{"formula": "monoclinic MgHg₂Te₃", "sg": "Cc", "xc": "r²SCAN+rVV10", "crystallographic density Dx [g cm⁻³]": 6.53, "energy above the convex hull of competing phases [meV/atom]": 13, "cohesion energy [eV per atom]": 2.24}
{"formula": "tetragonal CaPd₄Si₂(211) surface", "sg": "P4₂/mnm", "xc": "r2SCAN", "surface energy per unit area [J m-2]": 1.29}
{"formula": "orthorhombic Tl₂HgTe₂", "sg": "Pbam", "xc": "HSE06", "computed bandgap energy [eV]": 0.30}
{"formula": "cubic GaTaF₆", "sg": "Fm3̄m", "xc": "r2SCAN", "net spin moment [Bohr magnetons per atom]": 0.00}
{"formula": "hexagonal Cu₃Si(213̄0) surface", "sg": "P6₃/mmc", "xc": "r2SCAN", "electron work function [eV]": 4.62}
{"formula": "orthorhombic RbPdCd₃(100) surface", "sg": "Imma", "xc": "r²SCAN+rVV10", "remark": "perhaps lowered by a distortion", "surface energy per unit area [J m-2]": 0.63}
{"formula": "rhombohedral Hf₄C₃", "sg": "R3̄m", "xc": "r2SCAN", "average volume per atom [Å^3/atom]": 14.2}
{"formula": "orthorhombic LiPd₃Si₂(001) surface", "sg": "Imm2", "xc": "r2SCAN", "surface energy per unit area [J m-2]": 1.27}
{"formula": "hexagonal CrGe₂", "sg": "P6₂22", "xc": "PBEsol", "K0 [GPa]": 162}
{"formula": "triclinic Ca₈TiGe₇O₂₄", "sg": "P1̄", "case": "spin-paired calculation", "xc": "r²SCANh", "crystallographic density Dx [g cm⁻³]": 5.05}
{"formula": "johachidolite (CaAlB₃O₇)", "xc": "r2SCAN", "modulus of rigidity (G) [GPa]": 130, "Young's modulus of elasticity [GPa]": 319}
{"formula": "rhombohedral FeIn(BO₃)₂", "sg": "R3̄", "xc": "r²SCAN+U", "average volume per atom [Å^3/atom]": 9.7}